Computed values

Crystal & System & Theory & Result \\
\hline
intermediate in the aqueous cleavage of the Si-O bond of Si(OH)2-O in the ring Si(OH)2O(Si(OH)2O)2 (a cluster model of strained SiO2) by H3PO4 & 3 further explicit waters, etchant at 1 mol/L, associative path; at this point: adduct & B3LYP-D4/C-PCM & silicon–oxygen separation along the bond to the leaving group 1.662 Å \\
third transition state in the aqueous cleavage of the Si-O bond of SiF3-OH by H3PO4 & 3 further explicit waters, etchant at 1 mol/L, associative path; at this point: H transfer & B3LYP-D4/C-PCM & silicon–oxygen separation along the bond to the leaving group 1.776 Å; absolute value of the imaginary frequency 749 1/cm \\
first transition state in the aqueous cleavage of the Si-O bond of SiF2-O in the ring SiF2O(SiH2O)2 (a cluster model of strained SiO2) by OH⁻ & 3 further explicit waters, etchant at 1 mol/L, associative path; at this point: Si-O forms and H transfer & B3LYP-D4/C-PCM & silicon–oxygen separation along the bond to the leaving group 1.612 Å; absolute value of the imaginary frequency 667 1/cm; Si-O distance (forming bond) 2.926 Å; ∠(forming bond, bond to LG) 75 ° \\
intermediate in the aqueous cleavage of the Si-O bond of Si(CH3)2(CH2OC(O)(C(CH3)(=CH2)))-OCH2CH3 by OH⁻ & 3 further explicit waters, etchant at 1 mol/L, associative path; at this point: adduct & B3LYP-D4/C-PCM & silicon–oxygen separation along the bond to the leaving group 1.831 Å \\
gas-phase reaction Si(CH3)3(OCH3) + Si(OCH3)(OSiH3)3 → Si(CH3)3(OSi(OSiH3)3) + CH3OCH3 & second reactant: a molecular model of a methoxy group; surface modeled: silica & ωB97X-D3(BJ) & Si–O interatomic distance for the bond that reacts in the first reactant 1.66 Å; Mayer's bond order for the reacting silicon-oxygen bond in the first-listed reactant 1.12; q$_{Hirshfeld}$(Si) in the first reactant 0.43 e; d(C–O) of the reacting bond in the second reactant 1.42 Å; BO_Mayer(C–O) of the reacting bond in reactant 2 0.87; Hirshfeld charge of the carbon atom in the second reactant -0.02 e \\
third transition state in the aqueous cleavage of the Si-O bond of SiF3-OSi(OH)3 (a cluster model of SiO2) by water (helped by HF) & 3 further explicit waters, etchant at 1 mol/L, associative path; at this point: H transfer & B3LYP-D4/C-PCM & silicon–oxygen separation along the bond to the leaving group 1.829 Å; absolute value of the imaginary frequency 342 1/cm \\
first transition state of Si-O bond breaking in the aqueous etching of SiO$_{2}$ by NH$_{3}$ (modeled with the Si(OSiH$_{3}$)$_{2}$F-OSiH$_{3}$ cluster) & 3 further explicit waters, etchant at 1 mol/L, associative path; at this point: Si-N forms & B3LYP-D4/C-PCM & silicon–oxygen separation along the bond to the leaving group 1.635 Å; absolute value of the imaginary frequency 160 1/cm; Si-N distance (forming bond) 2.499 Å; ∠(forming bond, bond to LG) 78 ° \\
third transition state in the aqueous cleavage of the Si-O bond of Si(OH)F2-OSiH3 (a cluster model of SiO2) by H3PO4 with H3O⁺ & 3 further explicit waters, etchant at 1 mol/L, its parts already together, associative path; at this point: Si-O breaks & B3LYP-D4/C-PCM & silicon–oxygen separation along the bond to the leaving group 2.300 Å; absolute value of the imaginary frequency 158 1/cm \\
first transition state in the aqueous cleavage of the Si-O bond of Si(OH)2-O in the ring Si(OH)2O(SiH2O)3 (a cluster model of SiO2) by H3PO4 & 3 further explicit waters, etchant at 1 mol/L, associative path; at this point: Si-O forms & B3LYP-D4/C-PCM & silicon–oxygen separation along the bond to the leaving group 1.663 Å; absolute value of the imaginary frequency 118 1/cm; Si-O distance (forming bond) 2.242 Å; ∠(forming bond, bond to LG) 84 ° \\
first transition state in the aqueous cleavage of the Si-O bond of SiF3-OSi(OH)3 (a cluster model of SiO2) by acid hydrolysis with H3O⁺ & 3 further explicit waters, etchant at 1 mol/L, associative path; at this point: Si-O forms & B3LYP-D4/C-PCM & silicon–oxygen separation along the bond to the leaving group 1.603 Å; absolute value of the imaginary frequency 141 1/cm; Si-O distance (forming bond) 2.267 Å; ∠(forming bond, bond to LG) 82 ° \\
first transition state in the aqueous cleavage of the Si-O bond of SiH2(OH)-OSiH3 (a cluster model of hydrogen silsesquioxane) by acid hydrolysis with H3O⁺ & 3 further explicit waters, etchant at 1 mol/L, associative path; at this point: Si-O forms and H transfer & B3LYP-D4/C-PCM & silicon–oxygen separation along the bond to the leaving group 1.834 Å; absolute value of the imaginary frequency 305 1/cm; Si-O distance (forming bond) 1.985 Å; ∠(forming bond, bond to LG) 175 ° \\
the second transition state in the aqueous cleavage of the Si-O bond of Si(OH)3-OSiH3 (a cluster model of SiO2) by HF2⁻ & no further explicit waters, etchant at 1 mol/L, associative path; at this point: Si-O breaks and H transfer & B3LYP-D4/C-PCM & silicon–oxygen separation along the bond to the leaving group 2.163 Å; absolute value of the imaginary frequency 197 1/cm \\
the gas-phase reaction SiCl3(CH2CH2CH3) + SiF(OH)(OSiH3)2 → SiCl2(CH2CH2CH3)(OSiF(OSiH3)2) + HCl & second reactant: a molecular model of a silanol beside a fluoride; surface modeled: silica & ωB97X-D3(BJ) & interatomic distance R(Si-O) of the newly created bond in the first product 1.62 Å; Si–O Mayer bond order in the first product (new bond) 1.20; first-product Hirshfeld net charge on the reaction-site Si 0.44 e; length of the newly formed H–Cl bond in the second product 1.28 Å; Mayer bond order of the new H-Cl bond in the second product 0.99 \\
the gas-phase protolysis SiH2I2 + HCOOH → SiHI2OCHO + H2 & - & ωB97X-D3(BJ) & interatomic distance R(Si-O) of the newly created bond in the first product 1.67 Å; Si–O Mayer bond order in the first product (new bond) 1.13; Hirshfeld atomic charge of silicon in product 1 0.32 e; length of the new H-H bond in the second product 0.76 Å; H–H Mayer bond order (newly formed bond, second product) 1.00 \\
second intermediate in the aqueous cleavage of the Si-O bond of SiF3-OSi(OH)3 (a cluster model of SiO2) by water (helped by HF) & 3 further explicit waters, etchant at 1 mol/L, associative path; at this point: adduct & B3LYP-D4/C-PCM & silicon–oxygen separation along the bond to the leaving group 1.663 Å \\
fourth transition state in the aqueous cleavage of the Si-O bond of SiF3-OSi(NH2)3 (a cluster model of silicon oxynitride) by HF with H3O⁺ & 3 further explicit waters, etchant at 1 mol/L, its parts already together, associative path; at this point: Si-O breaks and H transfer & B3LYP-D4/C-PCM & silicon–oxygen separation along the bond to the leaving group 2.097 Å; absolute value of the imaginary frequency 116 1/cm \\
second intermediate in the aqueous cleavage of the Si-O bond of SiF2-O in the ring SiF2O(SiH2O)3 (a cluster model of SiO2) by water & 3 further explicit waters, in pure water, associative path; at this point: adduct & B3LYP-D4/C-PCM & silicon–oxygen separation along the bond to the leaving group 1.662 Å \\
entrance-channel complex of the gas-phase Si(CH$_{3}$)$_{3}$(OCH$_{3}$) + HOSiH$_{2}$OSiH$_{2}$OH → Si(CH$_{3}$)$_{3}$(OSiH$_{2}$OSiH$_{2}$OH) + CH$_{3}$OH reaction & singlet; second reactant: a molecular model of a pair of neighbouring silanols; surface modeled: silica & ωB97X-D3(BJ) & d(Si–O) for the bond broken by the reaction 1.69 Å; Si-O Mayer bond order (bond broken by the reaction) 0.90; d(H–O) for the bond broken by the reaction 0.97 Å; H-O Mayer bond order (bond broken by the reaction) 0.89; separation of the silicon and oxygen atoms between which the reaction forms a bond 3.56 Å; bond order (Mayer) of the Si–O bond formed on going from reactants to products 0.04 \\
first transition state of Si-O bond breaking in the aqueous etching of SiO$_{2}$ by NH$_{3}$ (modeled with the Si(OH)F$_{2}$-OSiH$_{3}$ cluster) & 3 further explicit waters, etchant at 1 mol/L, associative path; at this point: Si-N forms & B3LYP-D4/C-PCM & silicon–oxygen separation along the bond to the leaving group 1.607 Å; absolute value of the imaginary frequency 64 1/cm; Si-N distance (forming bond) 2.702 Å; ∠(forming bond, bond to LG) 82 ° \\
second transition state in the aqueous cleavage of the Si-O bond of Si(OSi(OH)3)2(OH)-OSi(OH)3 (a cluster model of SiO2) by HF with H3O⁺ & 3 further explicit waters, etchant at 1 mol/L, its parts already together, associative path; at this point: Si-O breaks and H transfer & B3LYP-D4/C-PCM & silicon–oxygen separation along the bond to the leaving group 1.869 Å; absolute value of the imaginary frequency 272 1/cm \\
first transition state in the aqueous cleavage of the Si-O bond of Si(OSiH3)2(NH2)-OSiH3 (a cluster model of silicon oxynitride) by acid hydrolysis with H3O⁺ & 3 further explicit waters, etchant at 1 mol/L, associative path; at this point: Si-O forms & B3LYP-D4/C-PCM & silicon–oxygen separation along the bond to the leaving group 1.611 Å; absolute value of the imaginary frequency 133 1/cm; Si-O distance (forming bond) 2.342 Å; ∠(forming bond, bond to LG) 81 ° \\
second transition state in the aqueous cleavage of the Si-O bond of Si(CH3)(OH)2-OSiH3 (a cluster model of a low-k organosilicate) by OH⁻ with N(CH3)4⁺ & 3 further explicit waters, etchant at 1 mol/L, its parts already together, associative path; at this point: Si-O breaks & B3LYP-D4/C-PCM & silicon–oxygen separation along the bond to the leaving group 2.307 Å; absolute value of the imaginary frequency 168 1/cm \\
second intermediate in the aqueous cleavage of the Si-O bond of Si(OCH3)2(CH2OC(O)(CH2CH2CH3))-OCH3 by acid hydrolysis with H3O⁺ & 3 further explicit waters, etchant at 1 mol/L, associative path; at this point: adduct & B3LYP-D4/C-PCM & silicon–oxygen separation along the bond to the leaving group 1.912 Å \\
the first transition state in the aqueous cleavage of the Si-O bond of Si(NH2)3-OSiH3 (a cluster model of silicon oxynitride) by H3PO4 & 3 further explicit waters, etchant at 1 mol/L, associative path; at this point: Si-O forms & B3LYP-D4/C-PCM & silicon–oxygen separation along the bond to the leaving group 1.660 Å; absolute value of the imaginary frequency 98 1/cm; Si-O distance (forming bond) 2.373 Å; ∠(forming bond, bond to LG) 177 ° \\
transition state for Si(CH$_{3}$)$_{3}$(OCH$_{3}$) + SiH(OSiH$_{3}$)$_{3}$ → SiH(CH$_{3}$)$_{3}$ + Si(OCH$_{3}$)(OSiH$_{3}$)$_{3}$ in the gas phase & singlet path; second reactant: a molecular model of a hydride; surface modeled: silica & ωB97X-D3(BJ) & breaking silicon–oxygen bond distance 1.97 Å; MBO of the breaking Si–O bond 0.48; breaking silicon–hydrogen bond distance 1.69 Å; MBO of the breaking Si–H bond 0.37; Si-H distance (forming bond) 1.66 Å; Mayer bond order of the forming Si-H bond 0.53 \\
first intermediate in the aqueous cleavage of the Si-O bond of Si(OSiH3)2(OH)-OSiH3 (a cluster model of SiO2) by HF with HCl & 3 further explicit waters, etchant at 1 mol/L, its parts already together, associative path; at this point: adduct & B3LYP-D4/C-PCM & silicon–oxygen separation along the bond to the leaving group 1.643 Å; length of the new Si-F bond 1.717 Å; new bond–leaving group bond angle 93 ° \\
the third transition state in the aqueous cleavage of the Si-O bond of SiF3-OSi(OH)3 (a cluster model of SiO2) by HF with acetic acid & 3 further explicit waters, etchant at 1 mol/L, its parts already together, associative path; at this point: H transfer & B3LYP-D4/C-PCM & silicon–oxygen separation along the bond to the leaving group 1.854 Å; absolute value of the imaginary frequency 324 1/cm \\
third transition state in the aqueous cleavage of the Si-O bond of Si(OH)3-OC2H5 (a cluster model of deposited SiO2) by HF2⁻ & 3 further explicit waters, etchant at 1 mol/L, associative path; at this point: Si-O breaks & B3LYP-D4/C-PCM & silicon–oxygen separation along the bond to the leaving group 2.249 Å; absolute value of the imaginary frequency 125 1/cm \\
first intermediate in the aqueous cleavage of the Si-O bond of Si(OH)3-OHf(OH)3 (a cluster model of a silicate of Hf) by water (helped by H3PO4) & 3 further explicit waters, etchant at 1 mol/L, associative path; at this point: adduct & B3LYP-D4/C-PCM & silicon–oxygen separation along the bond to the leaving group 1.660 Å \\
TS1 for aqueous HF-assisted Si–O hydrolysis of the SiO$_{2}$ model cluster Si(OSiH$_{3}$)(OH)$_{2}$-OSiH$_{3}$ & 3 further explicit waters, etchant at 1 mol/L, associative path; at this point: Si-O forms & B3LYP-D4/C-PCM & silicon–oxygen separation along the bond to the leaving group 1.637 Å; absolute value of the imaginary frequency 123 1/cm; Si-O distance (forming bond) 2.289 Å; ∠(forming bond, bond to LG) 80 ° \\
the first transition state in the aqueous cleavage of the Si-O bond of Si(OH)3-OH by F⁻ & 3 further explicit waters, etchant at 1 mol/L, associative path; at this point: Si-F forms & B3LYP-D4/C-PCM & silicon–oxygen separation along the bond to the leaving group 1.687 Å; absolute value of the imaginary frequency 157 1/cm; Si-F distance (forming bond) 2.145 Å; ∠(forming bond, bond to LG) 179 ° \\
third transition state in the aqueous cleavage of the Si-O bond of Si(OPO(OH)2)(OSiH3)2-OSiH3 (a cluster model of SiO2) by H3PO4 & 3 further explicit waters, etchant at 1 mol/L, associative path; at this point: Si-O breaks & B3LYP-D4/C-PCM & silicon–oxygen separation along the bond to the leaving group 2.156 Å; absolute value of the imaginary frequency 72 1/cm \\